Simulation summary

## gaseous SbCl2(hmds), hmds: bis(trimethylsilyl)amido
PBE0-D3(BJ) results
d_Sb-Cl (central atom-ligand bond): 2.366 angstrom
d_Sb-N (central atom-ligand bond): 2.002 angstrom
central Sb atomic charge from intrinsic atomic orbitals: 1.11 e
q(Sb) of the central atom from Bader analysis: 1.63 e

## gaseous SbCl2(SH)
PBE0-D3(BJ) results
d_Sb-Cl (central atom-ligand bond): 2.346 angstrom
d_Sb-S (central atom-ligand bond): 2.407 angstrom
central Sb atomic charge from intrinsic atomic orbitals: 0.95 e
q(Sb) of the central atom from Bader analysis: 1.47 e

## gaseous SbClBr2⁻, doublet, anion of: dibromochloroantimony
ωB97X-D3(BJ) results
Sb–Cl separation: 2.364 angstrom
Sb–Br distance (center to ligand): 2.733 angstrom
angle subtended at Sb by two Br atoms: 179 degrees
∠Br–Sb–Cl: 91 degrees

## gaseous SbCl2(NCO)
PBE0-D3(BJ) results
d_Sb-Cl (central atom-ligand bond): 2.341 angstrom
d_Sb-N (central atom-ligand bond): 2.011 angstrom
central Sb atomic charge from intrinsic atomic orbitals: 1.18 e
q(Sb) of the central atom from Bader analysis: 1.70 e